Computed values

Within LAK on r2SCAN geometries, monoclinic Ga₂O₃ (β phase, C2/m) with a substitutional S density of 6.3×10²⁰/cm³ (1.11% of the O lattice sites) (periodic array of neutral dopants, site beside 3 Ga (1 of them tetrahedral), at the undoped r2SCAN lattice, no spin-orbit coupling) (remark: not checked against measurements) is found to have a doping-induced valence band edge shift (aligned at the host cores) of -0.047 eV, a spectral weight P_Km(k) of the valence band edge state of 78 %, a VBM weight on S of 4.4 %, a CBM shift upon doping, with host-core alignment of 0.061 eV, a Bloch spectral weight of the CB edge of 99 % and an atom-projected weight of S at the conduction band edge E_C of 0.7 %.
Within HSE06 ΔSCF on r2SCAN geometries, an O atom (neighbours Zn at 1.86 Å (which has 3 O), Zn at 1.95 Å (4 O), Zn at 2.02 Å (4 O), Zn at 2.12 Å (5 O); 2.69 Å from the defect) at an O vacancy (charge +2; the missing O was bonded to 1 In and 3 Zn; nearest metals Zn at 2.2 Å, Zn at 2.4 Å, Zn at 2.4 Å, In at 2.6 Å and Zn at 3.1 Å) in amorphous oxide of In and Zn in the atomic ratio 1:3 (remark: not checked against measurements; a learned potential made the glass; without the cell's charged background, about 0.2 eV higher per unit of positive charge) is found to have a XPS chemical shift ΔE_b of the O 1s level relative to its mean in the defect-free film of 0.09 eV.
Within r2SCAN ΔSCF on r2SCAN+rVV10 geometries, a C atom (in C8H22HfN3; bonded to 3 H and C; one of 4 alike) of the adsorbed product of the step O-Hf(NEt2)3* + NH3 → O-Hf(NH2)(NEt2)2* + HNEt2 (earlier: Hf(NEt2)4 binds at O-H and loses NEt2 as HNEt2) on α-cristobalite SiO2(101) with 4.9 single silanols per nm² (coverage 0.61 per nm²) (remark: not checked against measurements; the product may have lower forms) is found to have a core-level C 1s binding-energy shift (relative to C bonded to 3 H and C in gaseous Hf(NEt2)4) of -0.06 eV.
Within ωB97M-V/SMD//B3LYP-D4, Zn(OH)(H₂O)₂-SH in water (before any attack on the bond shown by the dash) is found to have a WBI of the Zn–S bond to the leaving group of 0.38, an IAO charge on the central Zn atom of 1.46 e, an IAO partial charge of the leaving sulfur atom of -0.83 e, a highest occupied molecular orbital (HOMO) energy of -8.790 eV and an orbital energy of the possibly diffuse LUMO of 0.650 eV.
Substitutional arsenic on the gallium site (AsGa) in β-Ga₂O₃ (on the Ga site with 4 O neighbours at a mean 1.84 Å, net spin 0 μB at charge +2 and 1 μB at charge +1) was studied in HSE (remark: one charge is never the lowest (negative U); such values missed their lab check), where its Franck–Condon shift d_FC in charge state +2, from the geometry of charge state +1 equals 2.15 eV, its Huang–Rhys factor for lattice relaxation after the charge-state change +1 → +2, evaluated in charge state +2 equals 45, its effective harmonic phonon energy of the q = +2 potential energy curve in the +2/+1 configuration coordinate diagram equals 45 meV and its effective harmonic phonon energy of the q = +1 potential energy curve in the +2/+1 configuration coordinate diagram equals 43 meV.
An ordered monolayer of the carboxylic acid C13H23F3O2 (R-COOH → RCOO* + ½ H2, R = 12,12,12-trifluorododecyl) on clean Pt(111) (3.75 molecules per nm², 1 per cell) was studied in rev-vdW-DF2, where its number of gauche torsions along the tails, N_g equals 0 per cell, its average number of bonds between adsorbate and surface, N_b equals 2 per molecule and its average O–Pt bond length (molecule–surface) equals 2.12 Å.
Within harmonic transition-state theory on optB88-vdW//rev-vdW-DF2, the reaction Ru(cymene)(tmm)* → Ru(cyclo[C(C(CH3)2)CHCHC(CH3)CHCH])(tmm)* + H* on Ru(0001) precovered with 3.8 NH per nm² (1.59 nm² cell, cymene: p-cymene, tmm: trimethylenemethane) (remark: the same calculation in rev-vdW-DF2 missed its lab check on clean surfaces' barriers; any barrier to entering the layer is left out; may be too fast, as any rise to the separated fragments isn't counted) is found to have a log10 of the probability of reaction per impinging gas molecule at 300 °C, provided the layer does not block it of -0.4.
Cleavage through a sheet of Au on Rh sites in the (111) plane of cubic Rh (Fm-3m) (4.0 Au per nm² or 1 per 4 primitive cells of the plane, neutral cell, cut between atomic planes 2.19 Å apart) was studied in r2SCAN+rVV10 on r2SCAN geometries (remark: not checked against measurements; r2SCAN probably overstates the clean faces' magnetism), where its change in unrelaxed cleavage energy per Au atom with respect to the pristine crystal equals -1.01 eV, its ideal cleavage strength (rigid separation, estimated at the opening where the r2SCAN stress peaks) equals 32.6 GPa and its relative change in cohesive strength vs. the pure crystal (estimated at the r2SCAN peak-stress separation) equals -12.0 %.
Within HSE, a carbon interstitial (Cᵢ) in cubic Al₃InAs₄ (P-43m) (an ordered alloy) (remark: a lower state may be missing; this method missed its lab check) is found to have a donor level (+/0) above E_v of 0.88 eV, a donor level (+/0) below E_c of 1.27 eV, an acceptor level (0/-) above E_v of 1.39 eV and an acceptor level (0/-) below E_c of 0.76 eV.
The reaction PH3(g) → PH2* + H* (dissociative adsorption; PH2 goes to the Ga atom and H to the N atom) at two bonded surface atoms (bare Ga and bare N) on GaN(11-20) (clean surface) (1.14 nm² cell) was studied in rev-vdW-DF2//r2SCAN+rVV10 (remark: r2SCAN+rVV10 missed its lab check on barriers), where its energy barrier relative to the adsorbed reactants equals 1.12 eV, its ΔE‡ relative to separated reactants equals 0.21 eV and its activation energy of the backward reaction equals 1.70 eV.
Within HISS, an O dangling bond (backed by three Hf) with F in place of the O near the interface of amorphous HfO2 on monolayer MoS2 (1.5 Å into the amorphous HfO2 from interface 2) (remark: one site in one model; not checked against measurements) is found to have a passivation reaction energy (negative if exothermic) exchanging atoms with F2 molecules and O2 molecules (Fermi level at mid-gap of monolayer MoS2) of -3.16 eV.
Within binary-encounter-Bethe (BEB) theory on G0W0 levels//ωB97X-D3(BJ), gaseous ZnCl(OMe) (name: chloro(methoxo)zinc) (remark: not checked against measurements) is found to have a total electron-impact ionization cross section at 12 eV of 0.224 Å², a total electron-impact ionization cross section at 15 eV of 1.35 Å², a total electron-impact ionization cross section at 20 eV of 3.59 Å², a total electron-impact ionization cross section at 30 eV of 6.92 Å², a total electron-impact ionization cross section at 50 eV of 9.92 Å² and a total electron-impact ionization cross section at 70 eV of 10.8 Å².